## SiH2I2 adsorbed on Co/Si-terminated CoSi(100) precovered with 1.9 (Cp) per nm², 1.56 nm² cell
RPBE//rev-vdW-DF2 results
remark: the same calculation in rev-vdW-DF2 missed its lab check on clean surfaces; it may split as it lands; an adsorbate has partly split; an adsorbed state may be short-lived; the clean surface's cell may differ in width
change in adsorption energy from the clean surface (positive if weaker): 0.16 eV

## AlH(CH3)2 adsorbed on Al-terminated θ-CuAl2(001) precovered with 2.2 hfac per nm², 1.83 nm² cell, hfac: hexafluoroacetylacetonate
r2SCAN+rVV10//rev-vdW-DF2 results
remark: the same calculation in rev-vdW-DF2 missed its lab check on clean surfaces; the layer rearranges into a lower form than its reference; the search may have missed a lower arrangement of the layer; the clean surface's cell may differ in width
change in adsorption energy from the clean surface (positive if weaker): -0.07 eV